Computed values

[r2SCAN+rVV10] film of monoclinic MgWO₄(010) on tetragonal SnO₂(100): work of separation per unit area = 0.599 J/m^2, closest atomic contact across the interface = 2.06 Å, interface dipole = -0.819 eV
[r2SCAN+rVV10] film of TaN(112̄0) (P6̄m2) on C15 MgCu₂(111): work of separation per unit area = 3.12 J/m^2, closest atomic contact across the interface = 2.00 Å, contact potential across the interface = 0.115 eV
[r2SCAN+rVV10] P63/mmc NiAs(10-10) on Fddd RuGa2(111): closest atomic contact across the interface = 2.37 Å, interface dipole = 0.414 eV
[r2SCAN+rVV10] film of hexagonal C(0001) on β-ThCl₄(100): closest atomic contact across the interface = 3.48 Å, interface dipole = -0.215 eV
[r2SCAN+rVV10] film of tetragonal NaMgAs(001) on tetragonal SnO₂(100): work of separation per unit area = 0.655 J/m^2, closest atomic contact across the interface = 2.27 Å, interface dipole = -2.65 eV
[HSE06 with spin–orbit coupling] GaN/In₀.₀₆₂₅Al₀.₁₈₇₅Ga₀.₇₅N heterojunction, pseudomorphic on In₀.₀₆₂₅Al₀.₉₃₇₅N(0001): E_c(second layer) - E_c(first layer) = 0.0156 eV, theoretical E_g(first layer) = 3.30 eV, theoretical E_g(second layer) = 3.36 eV
[r2SCAN+rVV10] film of α-W(110) on monoclinic Ca₃V₂O₈(112̄): closest atomic contact across the interface = 2.00 Å, interface dipole = 1.34 eV
[r2SCAN with HSE06 band edges] Mg3W on amorphous SiO2 (remark: a learned potential made the glass; doubtful): p-SBH = 5.83 eV
[r2SCAN+rVV10] film of tetragonal Sn(100) on rhombohedral PdCoO₂(0001), lattice match 3: work of separation per unit area = 3.80 J/m^2, closest atomic contact across the interface = 2.48 Å, contact potential across the interface = -0.292 eV
[r2SCAN+rVV10 with HSE06 band edges] cubic SrZrO₃(100) with a cubic BaSe(100) overlayer: E_v(film) - E_v(substrate) = 1.38 eV, E_c(film) - E_c(substrate) = -0.798 eV
[r2SCAN+rVV10] Cmcm CrB(111) on Pbam Ca2SnO4(101) (remark: this method failed a lab check: work of separation): work of separation per unit area = 1.42 J/m^2
[r2SCAN meta-GGA] Be16 Ni1 Ta2 (R3m): magnetic moment per atom = 0.00 Bohr magnetons per atom
[HSE06 with r2SCAN's spin-orbit shift] Mo0.75W0.25Se2 on PtSe2: theoretical E_g(bottom layer) = 1.74 eV, theoretical E_g(top layer) = 1.78 eV
[r2SCAN meta-GGA] Al3 Cu1 Er2 (R3̄m): compression modulus = 91 GPa
[r2SCAN+rVV10] film of cubic ZnS(110) on cubic BeSe(110): work of separation per unit area = 1.49 J/m^2, closest atomic contact across the interface = 2.08 Å, interface dipole = -0.154 eV
[r2SCAN+rVV10 with HSE06 band edges] Fm-3m VH2(110) on I4/mcm KN3(001) (remark: this method failed a lab check: a barrier's change between two metals on one substrate): n-SBH = 3.39 eV, p-SBH = 2.13 eV
[r2SCAN+rVV10] film of β-W(110) on cubic InP(110) (remark: this method failed a lab check: work of separation): work of separation per unit area = 3.26 J/m^2
[r2SCAN meta-GGA] N4 Ta1 Y3(201) (Cmmm): E_surf = 1.16 J/m^2
[r2SCAN with HSE06 band edges] AlSb(001)–CoSi₂ interface (remark: this method failed a lab check: a barrier's change between two contacts on one III–V crystal; this method failed a lab check: a barrier's change between two nitrides or other such compounds on Si or Ge): n-SBH = 1.02 eV, p-SBH = 0.547 eV
[r2SCAN+rVV10] RuAl(110) coating on Zr-terminated Zr₂SnC(0001): interface separation energy = 4.52 J/m^2, W_adh (upper limit 2 × metal surface energy) = 4.52 J/m^2, wetting angle θ = 47.6 deg, vertical distance across the interface = 2.45 Å
[r2SCAN+rVV10] film of NaCl-type ThSe(100) on hexagonal Hf₂S(0001): work of separation per unit area = 2.20 J/m^2, closest atomic contact across the interface = 2.70 Å, contact potential across the interface = -3.30 eV
[r2SCAN meta-GGA] Zr₃Ti/amorphous SiO₂ stack (remark: a learned potential made the glass): eWF = 3.54 eV, Φ_m,vac (separated metal slab) = 3.41 eV, unrelaxed interfacial separation energy per unit area = 2.91 J/m^2
[r2SCAN+rVV10 with HSE06 band edges] cubic Ir(111)/rhombohedral B₆P(101̄1) stack, lattice match 2 (remark: this method failed a lab check: a barrier's change between two metals on one substrate): n-SBH = 1.74 eV, p-SBH = 1.46 eV
[r2SCAN+rVV10] film of cubic Ar(110) on tetragonal MgF₂(110): work of separation per unit area = 0.0809 J/m^2, closest atomic contact across the interface = 3.22 Å, interface dipole = -0.0863 eV